Computed values

the Si-terminated (112) slab of tetragonal MoSi2 with Ga substituted at one Si site 2.5 Å below the surface was studied in BEEF-vdW on rescaled rev-vdW-DF2 geometries (remark: the same calculation in rev-vdW-DF2 missed its lab check on pure metals), where its energy change on replacing one silicon atom with gallium drawn from gaseous GaH3 less 3/2 H2, the removed atom going to solid silicon equals -0.59 eV and its impurity segregation energy, E(this site) − E(same site type 4.4 Å deep) equals 0.07 eV.
N substituting for one Si atom at a depth of 4.4 Å in Si-terminated C54 TiSi2(111) (lattice constants ordered a < b < c, nitrogen displaced from the site upon relaxation) was studied in rev-vdW-DF2 (remark: this method missed its lab check on pure metals; the clean surface is partly reconstructed; metastable, as a structure with a displaced host atom lies lower), where its energy change on replacing one silicon atom with nitrogen drawn from gaseous NH3 less 3/2 H2, the removed atom going to solid silicon equals 2.41 eV.
substitutional Sc at the Si site 0.3 Å below the Ni/Si-terminated NiSi(111) surface (b < a < c setting) was studied in BEEF-vdW on rescaled rev-vdW-DF2 geometries (remark: the same calculation in rev-vdW-DF2 missed its lab check on pure metals), where its substitutional energy of Sc at the Si site (μ_Sc and μ_Si from the pure solids) equals -1.08 eV and its impurity segregation energy, E(this site) − E(same site type 4.9 Å deep) equals -1.05 eV.
a substitutional Mo impurity at a lattice site 4.0 Å beneath the (110) surface of Rh was studied in BEEF-vdW on rescaled rev-vdW-DF2 geometries (remark: the same calculation in rev-vdW-DF2 missed its lab check on pure metals), where its substitutional energy of Mo at the Rh site (μ_Mo and μ_Rh from the pure solids) equals -1.05 eV and its impurity segregation energy, E(this site) − E(same site type 5.2 Å deep) equals -0.07 eV.
Within rev-vdW-DF2, In in place of one Mo atom 2.1 Å below the Mo(110) surface (remark: this method missed its lab check on pure metals) is found to have an energy change on replacing one molybdenum atom with indium drawn from gaseous InH3 less 3/2 H2, the removed atom going to solid molybdenum of -0.89 eV and an impurity segregation energy, E(this site) − E(same site type 4.4 Å deep) of 0.20 eV.
Within RPBE on rescaled rev-vdW-DF2 geometries, a substitutional Al impurity at a lattice site 4.6 Å beneath the (10-10) surface of Ru (remark: the same calculation in rev-vdW-DF2 missed its lab check on pure metals) is found to have a substitutional energy of Al at the Ru site (μ_Al and μ_Ru from the pure solids) of -0.66 eV.